DFT results

- hydroxylated α-Al2O3(0001), with 15.3 bridging OH per nm², surface Al atom (bonded to 5 O, and to N of the adsorbate; 0.9 Å below the adsorbate-free surface's top heavy atom) beside the adsorbed product of the step OH* + aniline → NHPh* + H2O, coverage 0.73 per nm²: r²SCAN+rVV10 (remark: the product may have lower forms) shortest bond length Al-O 1.82 Å, longest bond length Al-O 1.94 Å, bond length Al-N (to the adsorbate) 1.92 Å